When ScZr5Ga3 in P63/mcm is calculated with r2SCAN meta-GGA, the V$_{zz}$ at the Sc nucleus is 1.04 ×10²¹ V/m², the Sc quadrupolar asymmetry parameter η$_Q$ is 0.00, the abs(C$_Q$) for Sc is 5.53 MHz, the highest Sc NQR frequency is 1.18 MHz, the V$_{zz}$ at the Ga nucleus is 1.52 ×10²¹ V/m² and the Ga quadrupolar asymmetry parameter η$_Q$ is 0.62.